The (100) surface of IrNiGe2 in Pmn21 (3.6 Å film) was studied in revPBE, where its average DOS within approximately ±0.2 eV of the Fermi level equals 0.683 states/eV per atom.
A sheet of Pt2STe in R3m (3 layers) was studied in LDA, where its average DOS within approximately ±0.2 eV of the Fermi level equals 0.532 states/eV per atom.
Within r2SCAN, hafnium nickel silicide (HfNi₂Si₂) in I4/mmm is found to have an average DOS within approximately ±0.2 eV of the Fermi level of 0.491 states/eV per atom.
Within PBEsol, a (112̄0)-oriented slab of aluminum diboride (film thickness ~8 Å) is found to have an average DOS within approximately ±0.2 eV of the Fermi level of 0.176 states/eV per atom.
half-Heusler LuPtBi in F4̄3m was studied in LDA (remark: doubtful), where its average DOS within approximately ±0.2 eV of the Fermi level equals 0.057 states/eV per atom.
Within LDA, a (110) film of MgCd (about 8 Å thick, with Pb for the outermost Cd) is found to have an average DOS within approximately ±0.2 eV of the Fermi level of 0.326 states/eV per atom.
The (110) surface of L10 NiFe in P4/mmm (10.5 Å film) was studied in rVV10, where its average DOS within approximately ±0.2 eV of the Fermi level equals 0.916 states/eV per atom, its spin polarization ratio near the Fermi energy equals -47.59 % and its maximum spin magnetic moment on a single atom equals 2.873 Bohr magnetons.
A (110)-oriented surface of titanium niobium silicide (TiNbSi₄) in F222 (8.3 Å thick) was studied in PBEsol, where its average DOS within approximately ±0.2 eV of the Fermi level equals 0.474 states/eV per atom.
A two-dimensional structure of SnMoS₂Se₂ in Cm (2-layer-thick film) was studied in LDA (remark: doubtful: the k-mesh, or the interpolation on it, may be too coarse), where its average DOS within approximately ±0.2 eV of the Fermi level equals 0.311 states/eV per atom.
Within optB86b-vdW, a (110)-oriented CsCl-type ScRu surface (18.2 Å thick) is found to have an average DOS within approximately ±0.2 eV of the Fermi level of 0.952 states/eV per atom.
a (101)-oriented beta-mercury surface in I4/mmm (12.5 Å thick) was studied in PBE, where its average DOS within approximately ±0.2 eV of the Fermi level equals 0.246 states/eV per atom.
Within WC, B2 NiAl in Pm-3m is found to have an average DOS within approximately ±0.2 eV of the Fermi level of 0.413 states/eV per atom and a ⟨vF⟩ of 7.364 10⁵ m/s.
Within r2SCAN, niobium titanium oxide (NbTiO₄) in I4̄m2 is found to have an average DOS within approximately ±0.2 eV of the Fermi level of 0.432 states/eV per atom, a spin polarization ratio near the Fermi energy of 76.05 % and a maximum spin magnetic moment on a single atom of 0.372 Bohr magnetons.
The (110) surface of TaNi2 in I4/mmm (6.7 Å film) was studied in PBE, where its average DOS within approximately ±0.2 eV of the Fermi level equals 0.675 states/eV per atom.
Within WC, hafnium silicon telluride in P4/nmm is found to have an average DOS within approximately ±0.2 eV of the Fermi level of 0.244 states/eV per atom.
A (110)-oriented slab of intermetallic PtNi₂ (film thickness ~8 Å, {100}-oriented with respect to the parent cubic axes) was studied in PBEsol, where its average DOS within approximately ±0.2 eV of the Fermi level equals 1.714 states/eV per atom, its spin polarization ratio near the Fermi energy equals -63.27 % and its maximum spin magnetic moment on a single atom equals 0.712 Bohr magnetons.